When a Cr-for-Zr substitution in monoclinic ZrO2 (charge -2, spin 2, about C1 symmetry, nucleus: Cr with 4 O at 1.98 to 2.12 Å, part of the defect and with the most spin) is calculated with PBEsol on HSE06 geometries (remark: transition-metal guests' couplings missed their lab check; the orbital term is left out, and may be large), the isotropic ⁵³Cr hyperfine coupling constant is 9.77 MHz and the chromium-53 anisotropic hyperfine coupling T (A∥ = a_iso + 2T) is -4.68 MHz. We ran HSE06 on a Cr-for-Si substitution in sinoite (Si2N2O) (charge 0, spin 1, about C1 symmetry, nucleus: Cr with 1 O at 1.73 Å and 3 N at 1.82 to 1.84 Å, part of the defect and with the most spin) (remark: transition-metal guests' couplings missed their lab check; the orbital term is left out, and may be large) and found that its isotropic ⁵³Cr hyperfine coupling constant is 21.0 MHz and its chromium-53 anisotropic hyperfine coupling T (A∥ = a_iso + 2T) is 6.60 MHz.